Computed values

We ran r2SCAN+rVV10 on monoclinic potassium indium selenide KInSe2 (No. 15) and found that its B/G is 2.78, its longitudinal acoustic velocity is 2.89 km s⁻¹, its transverse acoustic velocity is 1.43 km s⁻¹, its average sound velocity is 1.60 km s⁻¹, its Debye temperature T_D is 151 K and its minimum phonon thermal conductivity is 0.32 W m⁻¹ K⁻¹.

We ran DFT-r2SCAN on trigonal C1 Sc1 Te1 Y1 (No. 164) and found that its D(E_F) is 0.14 per eV per atom.

We ran r2SCAN+U on monoclinic lithium iron tungsten oxide LiFeW2O8 (No. 15) and found that its formation enthalpy is -2.17 eV atom⁻¹.

When triclinic Mg2Pd5Pt4 intermetallic (No. 2) is calculated with DFT-r2SCAN, the formation enthalpy is -0.40 eV atom⁻¹.